Calculated properties

At the LAK level, Ta2C in P-31m shows a calculated energy band gap of 0.00 eV. Experiment gives Ta2C (hexagonal L'3 type, P63/mmc) a band gap of 0 eV (a metal, no gap). At the PBEsol level, In₄As₃Bi in Amm2 (remark: without LO-TO splitting) shows a highest-frequency Γ mode without LO–TO splitting of 208 cm-1. According to PET-MAD-S 1.6 (machine-learned potential), Ba₂N₂Br in C2/c (uniaxial strain ε = -2.4% along [100]) has a volume per atom of 25.1 Å3/atom. According to PBEsol, Cd6S2Te3Se in P1 has an isotropic aggregate V_S of 1.655 km/s and a Θ_D (elastic) of 179.1 K. At the HISS level, TiAs₂O₆F₂ in P-3m1 shows a calculated energy band gap of 5.16 eV. At the HSE06 level, AlGa₂BP₄ in Amm2 (uniaxial [010] strain of -4.5%, laterally clamped) shows a calculated minimum direct band gap of 1.490 eV. At the r2SCAN+SOC level, GaPtZr in P6₃/mmc (uniaxial strain ε = +1.5% along [11-20]) shows a N(E) within ~0.2 eV of E_F of 0.536 states/eV per atom and a uniaxial stress (+ tensile, − compressive) of 3.180 GPa. According to PBEsol, GePb2Si2C4Sn in P1 (+1% uniaxial strain along [001], other dimensions held) has a calculated energy band gap of 0.44 eV. According to PBEsol, Au₂HPS₄ in P1 (under biaxial strain of +3% in the (001) plane, other dimensions fixed) has a static k value of 6.8. According to PBEsol, InPt₂Sc in I-4m2 has a N(E) within ~0.2 eV of E_F of 0.347 states/eV per atom, a mean Fermi velocity ⟨v_F⟩ of 6.205 10⁵ m/s, a G_H of 49.29 GPa, a polycrystalline Young's modulus (Hill) of 134.4 GPa, an elastic tensor component C11 of 220.8 GPa and an elastic tensor component C12 of 162.8 GPa. According to PBEsol+U, anti-ReO3 copper nitride (under biaxial strain of +2.25% in the (001) plane, other dimensions fixed) has a calculated minimum direct band gap of 1.132 eV. When Cu3N (Pm-3m) is measured, the smallest direct gap is 2.15 eV (film, deposited in pure N2 at 5.0 Pa, Tauc plot). At the r2SCAN-L level, In₃AlHg₂Y₆ in I4mm shows a N(E) within ~0.4 eV of E_F of 0.657 states/eV per atom.